Simulation summary

1. Mg2IrZn2 [C2/c]: DFT-r2SCAN worst-axis resistivity scaling figure of merit ρ0 × λ 23.9 ×10⁻¹⁶ Ω m²
2. LaNb2Os2 [No. 139], 189Os Mössbauer spectroscopy: DFT-r2SCAN osmium isomer shift δIS (rel. to Ir-189 source) -2.44 mm/s
3. AmSe2I2 [No. 2]: DFT-HSE06 computed electronic band gap 0.49 eV
4. ScMgAgAl [No. 216]: DFT-r2SCAN orbital-resolved DOS at EF for Sc 3d (eV⁻¹ per Sc atom) 0.70, orbital-resolved DOS at EF for Ag 4d (eV⁻¹ per Ag atom) 0.051, orbital-resolved DOS at EF for Al 3p (eV⁻¹ per Al atom) 0.32